ZrV3C4 (Pmm2) by PET-OMat-S (machine-learned potential) (remark: doubtful: it relaxed to a cell whose proportions differ from the given one's by over 8%) => volume per atom 12.5 Å3/atom
TeO3 (R-3c) by r²SCAN => lowest Γ-point phonon frequency excluding acoustic modes (imaginary reported as negative) 228.8 cm⁻¹, isotropic average of the lattice thermal conductivity tensor at 300 K 60.39 W/m·K, in-plane (⊥ c) lattice thermal conductivity at 300 K 51.39 W/m·K, lattice thermal conductivity κ_L along c at 300 K 78.40 W/m·K, lattice thermal conductivity (κ_xx + κ_yy + κ_zz)/3 at 300 K with one isotope per element 62.73 W/m·K
CaIn2Si2 (P-3m1) by PBEsol => volume per atom 23.7 Å3/atom
CaPN (P2_1/m) by PBE0 => computed minimum direct band gap 0.203 eV
Cs2NaAlF6 (Fm-3m) by r²SCAN (remark: doubtful) => harmonic average of the effective mass of holes over crystal directions 4.714 m_e
Sn3SeTe2 (P-3m1), on the lattice of Pb3SeTe2 by HSE06 => computed minimum direct band gap 0.331 eV
NaYSeTe (I212121), +1.6% biaxial strain in the (001) plane, other dimensions held by PET-MAD-S 1.6 (machine-learned potential) => E_strain 3.907 meV atom⁻¹, average of the two in-plane principal stresses (tension taken as positive) 1.140 GPa
Sr4PbTe5 (I4/m) by mBEEF (remark: doubtful) => effective mass of electrons 0.21 m_e
Ti5W (P4/mmm) by HSE06 => volume per atom 17.0 Å3/atom
LaBrClI (Pm), sheared by +2.25% between the [100] and [010] axes by HSE06 => computed band gap 3.92 eV
1T-TaSe2 (P-3m1) by BEEF-vdW => electronic DOS in a window of about ±0.2 eV centered on the Fermi energy 0.558 states/eV per atom, mean magnitude of the group velocity on the Fermi surface 4.797 10⁵ m/s
CsAgPo (P4/nmm), +2% biaxial strain parallel to (001) by HSE06 => computed band gap 1.05 eV
Ti2TaAl3 (Cmmm) by MS2 (remark: doubtful: it includes the strain energy of another functional's geometry) => ΔE_f -0.36 eV atom⁻¹
Zn3SSe2 (P31m) by HSE06 => ΔE_f -0.90 eV atom⁻¹
InGa4Sb5 (R3m), pressurized to 1.5 GPa by r²SCAN (remark: without LO-TO splitting) => ω_max(Γ) 230 cm⁻¹
TaVIr2O8 (Immm), +1% biaxial strain in the (001) plane, other dimensions held by r²SCAN (remark: without LO-TO splitting) => ω_max(Γ) 805 cm⁻¹